First-principles data

1. orthorhombic Re$_{3}$Ti$_{5}$ [Pmm2]: PET-OMAD-S (machine-learned potential) shear modulus (Hill average) 68.68 GPa, Young's modulus (Hill average) 180.9 GPa, Poisson's ratio (Hill average) 0.317, longitudinal speed of sound in a polycrystal 4.866 km/s, transverse speed of sound in a polycrystal 2.520 km/s, elastic Debye temperature 338.2 K
2. rhombohedral Nb$_{2}$Ta$_{2}$Hf [R$\bar{3}$m]: PET-MAD-S 1.6 (machine-learned potential) shear modulus (Hill average) 27.14 GPa, Young's modulus (Hill average) 75.91 GPa, elastic constant C11 172.4 GPa, elastic constant C12 112.9 GPa, elastic constant C13 92.59 GPa, elastic constant C33 182.5 GPa
3. tetragonal VSc$_{2}$AsO$_{8}$ [I$\bar{4}$m2]: HSE06 shear modulus (Hill average) 63.18 GPa, Young's modulus (Hill average) 167.6 GPa, elastic constant C11 268.7 GPa, elastic constant C12 67.95 GPa, elastic constant C13 114.4 GPa, elastic constant C33 346.0 GPa
4. monoclinic Ag$_{2}$SiTe$_{3}$ [Cc]: MACE-MPA-0 (machine-learned potential) shear modulus (Hill average) 10.94 GPa, Young's modulus (Hill average) 29.70 GPa, Poisson's ratio (Hill average) 0.357, longitudinal speed of sound in a polycrystal 2.987 km/s, transverse speed of sound in a polycrystal 1.408 km/s, elastic Debye temperature 149.5 K
5. cubic In$_{2}$SrO$_{4}$ [Fd$\bar{3}$m]: r2SCAN shear modulus (Hill average) 30.86 GPa, Young's modulus (Hill average) 85.76 GPa, elastic constant C11 147.1 GPa, elastic constant C12 120.4 GPa, elastic constant C44 53.54 GPa, Poisson's ratio (Hill average) 0.390
6. hexagonal NiPd$_{4}$Co$_{3}$ [P$\bar{6}$m2]: EAM (force field) shear modulus (Hill average) 55.45 GPa, Young's modulus (Hill average) 150.5 GPa, elastic constant C11 269.2 GPa, elastic constant C12 157.3 GPa, elastic constant C13 116.7 GPa, elastic constant C33 262.1 GPa
7. rhombohedral CdAt$_{2}$ [R$\bar{3}$m]: PET-MAD-S 1.6+D3(BJ) (machine-learned potential) shear modulus (Hill average) 8.82 GPa, Young's modulus (Hill average) 22.79 GPa, elastic constant C11 34.42 GPa, elastic constant C12 15.14 GPa, elastic constant C13 10.41 GPa, elastic constant C33 26.33 GPa
8. orthorhombic InMgLiO$_{3}$ [Imm2]: SevenNet-0+D3(BJ) (machine-learned potential) shear modulus (Hill average) 71.12 GPa, Young's modulus (Hill average) 179.9 GPa, Poisson's ratio (Hill average) 0.265, longitudinal speed of sound in a polycrystal 6.523 km/s, transverse speed of sound in a polycrystal 3.691 km/s, elastic Debye temperature 561.9 K
9. orthorhombic AlGa$_{5}$P$_{5}$Sb [Pmm2]: PET-OMat-S+D3(BJ) (machine-learned potential) shear modulus (Hill average) 42.01 GPa, Young's modulus (Hill average) 106.2 GPa, Poisson's ratio (Hill average) 0.264, Vickers hardness (empirical estimate) 6.344 GPa
10. trigonal ZnCd$_{2}$S$_{2}$Te [P3m1]: PET-OMat-S (machine-learned potential) shear modulus (Hill average) 18.78 GPa, Young's modulus (Hill average) 49.96 GPa, elastic constant C11 76.47 GPa, elastic constant C12 40.26 GPa, elastic constant C13 29.80 GPa, elastic constant C33 88.40 GPa
11. monoclinic Si$_{2}$S$_{3}$O [C2]: PBEsol shear modulus (Hill average) 23.74 GPa, Young's modulus (Hill average) 56.00 GPa, energy of mixing from SiS2 and SiO2 in the I-42d structure 66.46 meV/atom, Poisson's ratio (Hill average) 0.180, longitudinal speed of sound in a polycrystal 5.126 km/s, transverse speed of sound in a polycrystal 3.203 km/s
12. trigonal BiGaCsH [P3m1]: SevenNet-l3i5 (machine-learned potential) shear modulus (Hill average) 6.92 GPa, Young's modulus (Hill average) 16.73 GPa, elastic constant C11 26.31 GPa, elastic constant C12 11.01 GPa, elastic constant C13 1.11 GPa, elastic constant C33 14.73 GPa
13. triclinic SrAs$_{2}$Se$_{4}$ [P1]: MACE-MPA-0 (machine-learned potential) shear modulus (Hill average) 6.54 GPa, Young's modulus (Hill average) 17.33 GPa, highest zone-centre vibration of the computed cell 262.6 cm⁻¹, Poisson's ratio (Hill average) 0.324, longitudinal speed of sound in a polycrystal 2.395 km/s, transverse speed of sound in a polycrystal 1.222 km/s
14. tetragonal Au$_{4}$Pd$_{2}$Ca [I4/mmm]: PET-MAD-S 1.6 (machine-learned potential) shear modulus (Hill average) 29.66 GPa, Young's modulus (Hill average) 81.68 GPa, elastic constant C11 142.0 GPa, elastic constant C12 103.5 GPa, elastic constant C13 80.34 GPa, elastic constant C33 182.8 GPa
15. tetragonal Zn$_{3}$AgBa$_{2}$Sb$_{4}$ [P$\bar{4}$m2]: PET-OMat-S (machine-learned potential) shear modulus (Hill average) 17.19 GPa, Young's modulus (Hill average) 45.85 GPa, elastic constant C11 68.59 GPa, elastic constant C12 41.45 GPa, elastic constant C13 30.08 GPa, elastic constant C33 72.23 GPa
16. normal spinel Ga$_{2}$MgO$_{4}$: PBEsol shear modulus (Hill average) 77.78 GPa, Young's modulus (Hill average) 203.4 GPa, elastic constant C11 236.4 GPa, elastic constant C12 146.4 GPa, elastic constant C44 112.2 GPa, Poisson's ratio (Hill average) 0.308 [expt.: C11 = 280.2 GPa (spinel, single crystal, 295 K, resonant ultrasound spectroscopy), C12 = 148 GPa (spinel, single crystal, 295 K, resonant ultrasound spectroscopy), C44 = 129.9 GPa (spinel, single crystal, 295 K, resonant ultrasound spectroscopy)]
17. Y3RhGa3Sn2 [P-62m]: PET-MAD-S 1.6 (machine-learned potential) shear modulus (Hill average) 44.32 GPa, Young's modulus (Hill average) 109.7 GPa, elastic constant C11 105.2 GPa, elastic constant C12 39.66 GPa, elastic constant C13 46.64 GPa, elastic constant C33 169.0 GPa
18. monoclinic NbTa$_{3}$Ga$_{4}$O$_{16}$ [C2]: MACE-MPA-0 (machine-learned potential) shear modulus (Hill average) 76.69 GPa, Young's modulus (Hill average) 201.8 GPa, highest zone-centre vibration of the computed cell 791.6 cm⁻¹, energy of mixing from GaTaO4 and GaNbO4 in the P2/c structure -0.631 meV/atom, Poisson's ratio (Hill average) 0.316, longitudinal speed of sound in a polycrystal 6.224 km/s
19. monoclinic Mo$_{3}$WP$_{6}$As$_{2}$ [Cm]: PET-OMAD-S (machine-learned potential) shear modulus (Hill average) 105.5 GPa, Young's modulus (Hill average) 262.7 GPa, Poisson's ratio (Hill average) 0.245, longitudinal speed of sound in a polycrystal 6.469 km/s, transverse speed of sound in a polycrystal 3.757 km/s, elastic Debye temperature 503.8 K
20. Mo2Rh12SnGe [I4/mmm]: PET-MAD-S 1.6 (machine-learned potential) shear modulus (Hill average) 109.8 GPa, Young's modulus (Hill average) 283.5 GPa, highest zone-centre vibration of the computed cell 252.9 cm⁻¹, energy of mixing from MoRh6Sn and MoRh6Ge in the P4/mmm structure 5.301 meV/atom, Poisson's ratio (Hill average) 0.291, longitudinal speed of sound in a polycrystal 5.611 km/s
21. monoclinic SnTi$_{2}$Ca$_{2}$O$_{8}$ [C2/m]: rigid-ion Morse (force field) shear modulus (Hill average) 49.31 GPa, Young's modulus (Hill average) 130.7 GPa, Poisson's ratio (Hill average) 0.326, longitudinal speed of sound in a polycrystal 6.809 km/s, transverse speed of sound in a polycrystal 3.463 km/s, elastic Debye temperature 489.8 K
22. tetragonal InCuAg$_{4}$ [P4/mmm]: MACE-MPA-0 (machine-learned potential) shear modulus (Hill average) 15.75 GPa, Young's modulus (Hill average) 44.06 GPa, elastic constant C11 86.86 GPa, elastic constant C12 61.17 GPa, elastic constant C13 69.46 GPa, elastic constant C33 79.67 GPa
23. monoclinic In$_{2}$Cu$_{2}$SeS$_{3}$ [C2]: r2SCAN shear modulus (Hill average) 26.27 GPa, Young's modulus (Hill average) 70.08 GPa, energy of mixing from CuInSe2 and CuInS2 in the I-42d structure 2.498 meV/atom, Poisson's ratio (Hill average) 0.334, longitudinal speed of sound in a polycrystal 4.580 km/s, transverse speed of sound in a polycrystal 2.288 km/s
24. monoclinic Pd$_{2}$Rb$_{3}$CsSe$_{4}$ [Cm]: SevenNet-l3i5+D3(BJ) (machine-learned potential) shear modulus (Hill average) 12.23 GPa, Young's modulus (Hill average) 32.21 GPa, highest zone-centre vibration of the computed cell 204.5 cm⁻¹, energy of mixing from Rb2PdSe2 and Cs2PdSe2 in the Immm structure 4.354 meV/atom, Poisson's ratio (Hill average) 0.317, longitudinal speed of sound in a polycrystal 2.986 km/s
25. rhombohedral Al$_{4}$Ag$_{3}$CuO$_{8}$ [R$\bar{3}$m]: MACE-MPA-0 (machine-learned potential) shear modulus (Hill average) 71.82 GPa, Young's modulus (Hill average) 187.7 GPa, elastic constant C11 275.7 GPa, elastic constant C12 87.54 GPa, elastic constant C13 73.44 GPa, elastic constant C33 467.4 GPa
26. cubic YNaRbCsCl$_{6}$ [F$\bar{4}$3m]: PBEsol shear modulus (Hill average) 10.96 GPa, Young's modulus (Hill average) 28.04 GPa, highest zone-centre vibration of the computed cell 289.9 cm⁻¹, Poisson's ratio (Hill average) 0.279, longitudinal speed of sound in a polycrystal 3.441 km/s, transverse speed of sound in a polycrystal 1.904 km/s
27. trigonal Mo$_{2}$Ti [P$\bar{3}$m1]: EAM (force field) shear modulus (Hill average) 85.44 GPa, Young's modulus (Hill average) 220.8 GPa, elastic constant C11 303.5 GPa, elastic constant C12 116.6 GPa, elastic constant C13 109.7 GPa, elastic constant C33 317.1 GPa
28. InO [I4/mmm]: BLYP shear modulus (Hill average) 22.60 GPa, Young's modulus (Hill average) 61.35 GPa, Poisson's ratio (Hill average) 0.357
29. monoclinic SnCd$_{2}$Cu$_{4}$SiS$_{2}$Se$_{6}$ [Cm]: PET-OMAD-S+D3(BJ) (machine-learned potential) shear modulus (Hill average) 21.27 GPa, Young's modulus (Hill average) 58.15 GPa, highest zone-centre vibration of the computed cell 457.7 cm⁻¹, energy of mixing from Cu2CdSnSSe3 and Cu2CdSiSSe3 in the Cm structure 7.915 meV/atom, Poisson's ratio (Hill average) 0.367, longitudinal speed of sound in a polycrystal 4.227 km/s
30. tetragonal RhNb$_{8}$ [I4/mmm]: PET-MAD-S 1.6 (machine-learned potential) shear modulus (Hill average) 38.05 GPa, Young's modulus (Hill average) 104.4 GPa, elastic constant C11 210.0 GPa, elastic constant C12 94.67 GPa, elastic constant C13 103.3 GPa, elastic constant C33 203.7 GPa
31. trigonal VZrN$_{2}$ [P3m1]: PET-OMAD-S (machine-learned potential) shear modulus (Hill average) 125.5 GPa, Young's modulus (Hill average) 324.5 GPa, elastic constant C11 405.5 GPa, elastic constant C12 170.2 GPa, elastic constant C13 205.3 GPa, elastic constant C33 381.4 GPa
32. LaAg2Zn2 [I4/mmm]: MACE-MPA-0 (machine-learned potential) shear modulus (Hill average) 13.34 GPa, Young's modulus (Hill average) 37.21 GPa, elastic constant C11 67.77 GPa, elastic constant C12 47.64 GPa, elastic constant C13 57.78 GPa, elastic constant C33 71.50 GPa